Simulation summary

| Formula | Space group | Case | Theory | Remark | Result | experiment |
|---|---|---|---|---|---|---|
| AgAuSc | I4mm, tetragonal | under uniaxial strain of +2% in the [110] direction | PBEsol | - | density of states within about 0.2 eV of the Fermi level 0.375 states/eV per atom; mean Fermi velocity 5.410 10⁵ m/s; energy relative to the unstrained cell 4.113 meV/atom; uniaxial stress, positive in tension 3.697 GPa | - |
| Hf2CrN3 | Immm | - | BLYP+SOC | - | density of states within about 0.2 eV of the Fermi level 0.313 states/eV per atom; largest spin moment on one atom 2.353 μB; largest orbital moment on one atom, in size 0.010 μB | - |
| Ti3S2Se4 | P-3m1 | on the lattice of Ge3S2Se4 | HSE12s | - | density of states within about 0.2 eV of the Fermi level 0.096 states/eV per atom | - |
| AlNi$_2$Sr | R$\bar{3}$m, rhombohedral | - | r2SCAN | - | density of states within about 0.2 eV of the Fermi level 0.564 states/eV per atom; mean Fermi velocity 4.228 10⁵ m/s; Drude plasma energy (mean over directions) 4.757 eV; Drude plasma energy (in the basal plane) 5.652 eV; Drude plasma energy (along c) 1.996 eV; resistivity times mean free path, ρλ (mean over directions) 12.80 10⁻¹⁶ Ω m² | - |
| IrDySi$_3$ | I4mm, tetragonal | - | PBEsol | - | density of states within about 0.2 eV of the Fermi level 1.612 states/eV per atom; spin polarisation near the Fermi level -84.79 %; largest spin moment on one atom 4.660 μB | ordered moment = 8.7 μB (for Dy, average moment, incommensurate modulated structure, 161Dy Mossbauer) |
| TiAg | Cmme, orthorhombic | in the MgTi lattice | mBEEF | - | density of states within about 0.2 eV of the Fermi level 0.854 states/eV per atom; mean Fermi velocity 2.329 10⁵ m/s | - |
| CuW$_4$ | I4/m, tetragonal | - | MS-PBEl | doubtful: the average over energy may be far from the value at the Fermi level itself, and can even change the other way | density of states within about 0.2 eV of the Fermi level 0.701 states/eV per atom | - |
| CuPtScMg | F$\bar{4}$3m, cubic | - | HSE06 | - | density of states within about 0.2 eV of the Fermi level 0.485 states/eV per atom; mean Fermi velocity 7.144 10⁵ m/s | - |
| ZrHf$_3$N$_2$S$_2$ | P3m1, trigonal | - | WC | - | density of states within about 0.2 eV of the Fermi level 0.398 states/eV per atom | - |
| CuNiTe | F$\bar{4}$3m, cubic | at 10 gigapascals | LDA+SOC | - | density of states within about 0.2 eV of the Fermi level 0.466 states/eV per atom; mean Fermi velocity 6.411 10⁵ m/s | - |
| AlB2-type ZrB$_2$ | - | +1% equibiaxial strain in (10$\bar{1}$0) | r2SCAN | - | density of states within about 0.2 eV of the Fermi level 0.098 states/eV per atom; energy relative to the unstrained cell 3.799 meV/atom; mean in-plane stress, positive in tension 5.811 GPa | - |
| Al$_5$Rh$_4$Ta | P4/mmm, tetragonal | - | r2SCAN+rVV10 | - | density of states within about 0.2 eV of the Fermi level 0.283 states/eV per atom | - |
| Rh$_2$LaSi$_2$N | I4/mmm, tetragonal | - | r2SCAN+D3(BJ) | - | density of states within about 0.2 eV of the Fermi level 0.333 states/eV per atom | - |
| AlAg$_2$ | Cmc2$_1$, orthorhombic | - | PBEsol | - | density of states within about 0.2 eV of the Fermi level 0.292 states/eV per atom | - |
| CaAuZn3 | I4mm | - | vdW-DF2 | - | density of states within about 0.2 eV of the Fermi level 0.496 states/eV per atom | - |
| Nb$_2$PdS$_4$Se$_2$ | C2/m, monoclinic | under uniaxial strain of +1% in the [010] direction | HSE12s | - | density of states within about 0.2 eV of the Fermi level 0.129 states/eV per atom | - |